Simulation summary

With PBEsol, we obtain for a (101)-oriented slab of Co3Ni2Al5 (thickness ≈ 11 Å, indexed as {510} in the underlying cubic cell) a density of states within about 0.2 eV of the Fermi level of 0.553 states/eV per atom, a spin polarisation near the Fermi level of -8.57 % and a largest spin moment on one atom of 1.272 μB.
With PBEsol, we obtain for orthorhombic Sc2ZnN (Cmcm, No. 63) a density of states within about 0.2 eV of the Fermi level of 0.470 states/eV per atom, a shear modulus (Hill average) of 66.64 GPa, a Young's modulus (Hill average) of 167.4 GPa, a Poisson's ratio (Hill average) of 0.256, a longitudinal speed of sound in a polycrystal of 6.520 km/s and a transverse speed of sound in a polycrystal of 3.733 km/s.
Calculations on the (101) facet of tetragonal Hf2MnB2 (P4/mbm, No. 127) (8.7 Å thick film) with r²SCAN yield a density of states within about 0.2 eV of the Fermi level of 0.431 states/eV per atom, a spin polarisation near the Fermi level of -7.08 % and a largest spin moment on one atom of 3.820 μB.
Calculations on the (001) facet of tetragonal Co2Al3 (I4/mmm, No. 139) (14.1 Å thick film) with v2-sregTM yield a density of states within about 0.2 eV of the Fermi level of 0.276 states/eV per atom, a spin polarisation near the Fermi level of 62.97 % and a largest spin moment on one atom of 0.717 μB.
Calculations on cubic HfTiMoCo (F-43m, No. 216) with PBEsol yield a density of states within about 0.2 eV of the Fermi level of 0.944 states/eV per atom, a mean Fermi velocity of 2.947 10⁵ m/s, a shear modulus (Hill average) of 77.54 GPa, a Young's modulus (Hill average) of 203.4 GPa, an elastic constant C11 of 321.9 GPa and an elastic constant C12 of 108.7 GPa.
Calculations on the (101) facet of tetragonal Nb4Sn3 (I4/mmm, No. 139) (3.5 Å thick film) with rev-vdW-DF2 yield a density of states within about 0.2 eV of the Fermi level of 0.964 states/eV per atom.
With HSEsol, we obtain for the (110) facet of B2 thorium monoselenide (10.2 Å thick film) a density of states within about 0.2 eV of the Fermi level of 0.776 states/eV per atom.
With PBEsol, we obtain for the (001) surface of Ti2Nb3N5 (C2/m) (9.7 Å film) a density of states within about 0.2 eV of the Fermi level of 0.386 states/eV per atom.
Calculations on the (101) surface of AuAgIn4 (P4/mmm) (3.8 Å film) with LDA yield a density of states within about 0.2 eV of the Fermi level of 0.413 states/eV per atom.
With LDA, we obtain for the (101) surface of Ti2Ag (I4/mmm) (14.1 Å film) a density of states within about 0.2 eV of the Fermi level of 1.039 states/eV per atom.
With r²SCAN+SOC, we obtain for HfSb2 (I4/mcm) a density of states within about 0.2 eV of the Fermi level of 0.221 states/eV per atom.
Calculations on Ru2Rh2Co3 (R3m) with r²SCAN yield a density of states within about 0.2 eV of the Fermi level of 1.045 states/eV per atom, a spin polarisation near the Fermi level of -30.30 % and a largest spin moment on one atom of 2.134 μB.
With r²SCAN, we obtain for the (100) surface of CuBiO3 (Pnma) (6.6 Å film) a density of states within about 0.2 eV of the Fermi level of 0.524 states/eV per atom.
With HISS, we obtain for the (110) facet of tetragonal IrPt8 (I4/mmm, No. 139) (11.7 Å thick film) a density of states within about 0.2 eV of the Fermi level of 1.013 states/eV per atom.
With LDA, we obtain for the (10-10) facet of hexagonal Co3Ni (P6_3/mmc, No. 194) (8.5 Å thick film) a density of states within about 0.2 eV of the Fermi level of 0.928 states/eV per atom, a spin polarisation near the Fermi level of -55.14 % and a largest spin moment on one atom of 1.766 μB.
With PBEsol, we obtain for the (110) facet of tetragonal Zr3Co2Cu (P4/mmm, No. 123) (9.0 Å thick film) a density of states within about 0.2 eV of the Fermi level of 1.052 states/eV per atom.
With WC, we obtain for the (110) facet of CsCl-type LaAg (8.0 Å thick film) a density of states within about 0.2 eV of the Fermi level of 1.270 states/eV per atom.
With PBEsol, we obtain for the (010) facet of monoclinic Ag2Cu2TeO6 (C2/m, No. 12) (8.8 Å thick film) (remark: not the ground state) a density of states within about 0.2 eV of the Fermi level of 0.391 states/eV per atom, a spin polarisation near the Fermi level of -45.16 % and a largest spin moment on one atom of 0.588 μB.
With HISS, we obtain for the (110) facet of tetragonal HfPdCu (I4mm, No. 107) (7.1 Å thick film) a density of states within about 0.2 eV of the Fermi level of 0.510 states/eV per atom.
With HSE06, we obtain for the (11-20) facet of trigonal PtNi3Cu2Al4 (P3m1, No. 156) (8.0 Å thick film) a density of states within about 0.2 eV of the Fermi level of 0.360 states/eV per atom.
Calculations on the (100) facet of tetragonal CoPtNi2 (I-4m2, No. 119) (3.6 Å thick film) with PBEsol yield a density of states within about 0.2 eV of the Fermi level of 1.482 states/eV per atom, a spin polarisation near the Fermi level of -74.33 % and a largest spin moment on one atom of 2.006 μB.
With HSE12s, we obtain for Y3Au4Ga2 (C2/m) a density of states within about 0.2 eV of the Fermi level of 0.421 states/eV per atom.
Calculations on NiZn2Al6 (P-62m) with PBEsol yield a density of states within about 0.2 eV of the Fermi level of 0.299 states/eV per atom.
With LDA, we obtain for rhombohedral Y4Ir2Pd (R-3m, No. 166) a density of states within about 0.2 eV of the Fermi level of 0.511 states/eV per atom.
With HSE06, we obtain for the (110) surface of Zr3Fe (P4/mmm) (4.5 Å film) a density of states within about 0.2 eV of the Fermi level of 0.623 states/eV per atom.
With r²SCAN, we obtain for the (100) facet of orthorhombic Sc3NiC4 (Immm, No. 71) (6.8 Å thick film) a density of states within about 0.2 eV of the Fermi level of 0.563 states/eV per atom.
With HISS, we obtain for the (001) facet of monoclinic AuAg6Zn2 (C2/m, No. 12) (9.5 Å thick film) a density of states within about 0.2 eV of the Fermi level of 0.284 states/eV per atom.
With r²SCAN, we obtain for the (10-10) facet of hexagonal Mg2Ga (P-62m, No. 189) (14.0 Å thick film) a density of states within about 0.2 eV of the Fermi level of 0.369 states/eV per atom.
With optPBE-vdW, we obtain for the (10-10) facet of hexagonal La3RhAl3Sn2 (P-62m, No. 189) (19.3 Å thick film) a density of states within about 0.2 eV of the Fermi level of 0.525 states/eV per atom.
Calculations on a (110)-oriented slab of Sc5NiAg4 (thickness: approx. 9 Å, indexing: ordered cell) with BEEF-vdW yield a density of states within about 0.2 eV of the Fermi level of 1.028 states/eV per atom.
With PBEsol, we obtain for the (110) facet of tetragonal AuAgIn (I4mm, No. 107) (7.6 Å thick film) a density of states within about 0.2 eV of the Fermi level of 0.396 states/eV per atom.
With PBEsol, we obtain for MoSiC2 (R3m) a density of states within about 0.2 eV of the Fermi level of 0.396 states/eV per atom, a mean Fermi velocity of 3.074 10⁵ m/s, a shear modulus (Hill average) of 96.64 GPa, a Young's modulus (Hill average) of 253.4 GPa, an elastic constant C11 of 387.1 GPa and an elastic constant C12 of 159.5 GPa.